DFT results

Calculations on O interstitial near the Ge(001) interface with GeO$_{2}$ (1.2 Å from interface 1 into the Ge, q = 0: bonded to 2 Ge, q = -2: bonded to 2 Ge) with HISS (remark: one site in one model; one charge is only metastable; its rebonding leaves an atom further out short of a bond; not converged with the cell's size; its depth differs with its charge; the same calculation in HSE06 missed its lab check) yield a 0/-1 trap level above the germanium valence band edge of 2.05 eV and a 0/-2 trap level above the germanium valence band edge of 1.41 eV.